Computed values

PtCu3 (R-3m), on the lattice of PtNi3 by r²SCAN -> mean distance to the nearest neighbour 2.502 Å, mean distance from the Cu site to its 12 nearest neighbours 2.568 Å
PdTeO₄ (No. 15) by LDA -> mean electron mass 2.23 electron masses
LaPdZnSi₂ (No. 119), at the lattice parameters of LaPdZnGe₂ by HSE06 -> density of states within about 0.2 eV of the Fermi level 0.195 states/eV per atom
Bi₄Se₄I₃Br (No. 8) by HSE06+D3(BJ) -> bulk modulus 23 GPa
Ag₂In₄Ni₂Bi₃Sb (No. 5) by GGA-PBEsol -> volume 21.7 Å³ per atom
Cd3Hg3Se2Te2S2 (Cm) by GGA-PBEsol -> transverse speed of sound in a polycrystal 1.451 km/s, elastic Debye temperature 158.3 K
KBaSb (P63/mmc) by r²SCAN -> mean electron mass 0.29 electron masses
NaLa₂InTe₄ (No. 10) by GGA-PBEsol -> bulk modulus 30 GPa
Mg3Mn2HgTe6 (P3m1) by r²SCAN (remark: not the ground state) -> lowest optical phonon at the zone centre (negative if imaginary) 18.11 cm⁻¹
RbCsSc₂Se₄ (No. 187), at the lattice parameters of RbCsSc₂S₄ by GW (G0W0@PBEsol) -> calculated smallest direct gap 3.334 eV
Lu₂Pt₂Al (No. 12) by GGA-PBEsol -> volume 19.4 Å³ per atom
KFePb₂O₆ (No. 146) by MACE-MPA-0 (machine-learned potential) (remark: not the ground state; doubtful: it relaxed to a cell whose proportions differ from the given one's by over 8%) -> volume 14.6 Å³ per atom
TaNb₂MoCo₂ (No. 42) by r²SCAN -> volume 15.0 Å³ per atom
Ir2RhAl3 (Cmmm), +2% biaxial strain in the (001) plane by r²SCAN -> density of states within about 0.2 eV of the Fermi level 0.361 states/eV per atom, energy relative to the unstrained cell 13.45 meV/atom, mean in-plane stress, positive in tension 7.653 GPa
SrCaCuGa (No. 160) by HISS+SOC -> calculated band gap 0.00 eV
Co4NiPtGa6 (I4/mmm) by GGA-PBEsol -> lowest optical phonon at the zone centre (negative if imaginary) 48.78 cm⁻¹